DFT results

Formula, Space group, System, Theory, Result, lab value
delafossite AgInO2, R-3m, -, PBEsol, elastic constant C33 320.8 GPa; elastic constant C44 11.13 GPa; Poisson's ratio (Hill average) 0.383, -
NaInSe2, R-3m, at 4 GPa, PBEsol, elastic constant C33 80.16 GPa; elastic constant C44 34.67 GPa; Poisson's ratio (Hill average) 0.274; longitudinal speed of sound in a polycrystal 4.296 km/s; transverse speed of sound in a polycrystal 2.399 km/s; elastic Debye temperature 283.9 K, -
AlB2P3, "I-4m2, No. 119", -, PBEsol, elastic constant C33 268.0 GPa; elastic constant C44 100.0 GPa; Poisson's ratio (Hill average) 0.216; Vickers hardness (empirical estimate) 13.93 GPa; longitudinal speed of sound in a polycrystal 9.602 km/s; transverse speed of sound in a polycrystal 5.780 km/s, -
calcium cyanamide (CaCN2), "R-3m, No. 166", -, BLYP, elastic constant C33 200.2 GPa; elastic constant C44 10.31 GPa; Poisson's ratio (Hill average) 0.350, -
Al2PAs, P-4m2, -, PBEsol, elastic constant C33 117.6 GPa; elastic constant C44 55.25 GPa; Poisson's ratio (Hill average) 0.272; Vickers hardness (empirical estimate) 6.454 GPa; longitudinal speed of sound in a polycrystal 6.666 km/s; transverse speed of sound in a polycrystal 3.732 km/s, -
AlBN2, "R3m, No. 160", +1.5% biaxial strain in the (0001) plane, PBEsol, "elastic constant C33 648.1 GPa; elastic constant C44 120.7 GPa; energy relative to the unstrained cell 6.492 meV/atom; mean in-plane stress, positive in tension 8.383 GPa; Poisson's ratio (Hill average) 0.262; longitudinal speed of sound in a polycrystal 11.17 km/s", -
Hf2TaC2N, P-3m1, -, r²SCAN, "elastic constant C33 522.3 GPa; elastic constant C44 217.6 GPa; Drude plasma energy (mean over directions) 5.572 eV; Drude plasma energy (in the basal plane) 6.204 eV; Drude plasma energy (along c) 4.021 eV; resistivity times mean free path, ρλ (mean over directions) 13.33 10⁻¹⁶ Ω m²", -
hexagonal potassium antimonide, -, -, PBEsol, elastic constant C33 29.04 GPa; elastic constant C44 4.92 GPa; Poisson's ratio (Hill average) 0.277; longitudinal speed of sound in a polycrystal 3.057 km/s; transverse speed of sound in a polycrystal 1.698 km/s; elastic Debye temperature 162.1 K, -
2H-silicon carbide, "P63mc, No. 186", -, PBEsol, elastic constant C33 546.0 GPa; elastic constant C44 150.2 GPa; Poisson's ratio (Hill average) 0.175; Vickers hardness (empirical estimate) 27.89 GPa; longitudinal speed of sound in a polycrystal 12.07 km/s; transverse speed of sound in a polycrystal 7.573 km/s, "SiC (phase not stated): Poisson's ratio = 0.16 (engineering ceramic), Knoop hardness = 2600 kgf/mm² (298 K), longitudinal speed of sound = 11.99 km/s (ceramic, armour-grade tile, density 3.152 g/cm3, ultrasonic), transverse speed of sound = 7640 m/s (ceramic, density 3.1 g/cm3, acoustic microscopy pulse echo)"
Mo3Ta2, "R-3m, No. 166", -, PBEsol, "elastic constant C33 346.5 GPa; elastic constant C44 120.9 GPa; Drude plasma energy (mean over directions) 6.569 eV; Drude plasma energy (in the basal plane) 6.841 eV; Drude plasma energy (along c) 5.988 eV; resistivity times mean free path, ρλ (mean over directions) 8.893 10⁻¹⁶ Ω m²", -
defect chalcopyrite zinc aluminum selenide, -, -, LDA, elastic constant C33 71.38 GPa; elastic constant C44 39.39 GPa; Poisson's ratio (Hill average) 0.254; longitudinal speed of sound in a polycrystal 4.318 km/s; transverse speed of sound in a polycrystal 2.480 km/s; elastic Debye temperature 289.4 K, -
wurtzite zinc oxide, "P63mc, No. 186", at 12 GPa, PBEsol, elastic constant C33 252.0 GPa; elastic constant C44 25.86 GPa; Poisson's ratio (Hill average) 0.432; longitudinal speed of sound in a polycrystal 6.204 km/s; transverse speed of sound in a polycrystal 2.151 km/s; elastic Debye temperature 327.4 K, "ZnO (P63mc) at ambient pressure: C33 = 211 GPa, C44 = 42.3 GPa (single crystal), Poisson's ratio = 0.351 (ceramic, 298 K, 0.5% porosity), longitudinal speed of sound = 6340 m/s; ZnO (wurtzite, P63mc) at ambient pressure: transverse speed of sound = 2945 m/s, Debye temperature = 416 K (calorimetric, low-temperature limit)"